r²SCAN molecular dynamics gives a recoiling O atom in ZnGaInO$_4$ (layered, Ga/Zn-ordered structure, axes b < a < c, bonded to 2 Ga and 2 Zn, 182-atom cell at 0 K, kicked along [0.73 1 0.09], 38° from pointing at a bonded neighbour, on a line that passes 0.5 Å from the O atom 3.2 Å ahead, one trajectory after a recoil of 15.7 eV) a final distance of the primary recoil atom from its original lattice site of 2.9 Å.